Calculated properties

Crystal & System & Method & Remark & Nuclear quadrupole coupling constant C_Q of ⁷¹Ga [MHz] \\
\hline
InGaZnO₄ in a low-density amorphous state at 5.53 g/cm³ & Ga atom (bonded to 5 O; 2.92 Å from the defect) at interstitial H (charge -1; as H on metal; nearest metals Zn at 1.7 Å, Ga at 1.8 Å, Zn at 2.2 Å, Ga at 2.9 Å and Ga at 3.1 Å) & LAK on r2SCAN geometries & such values missed their lab check; a learned potential made the glass; usually not the lowest form at this charge & 23.9 \\